Simulation summary

| compound | space group | theory | remark | result |
|---|---|---|---|---|
| Li2InBS4 | Fmm2 | PBEsol | - | average volume per atom 18.2 Å³ per atom |
| Ba5B3O9F | Cm | SevenNet-l3i5+D3(BJ) (machine-learned potential) | without LO-TO splitting | top zone-centre optical mode 1218 cm^-1 |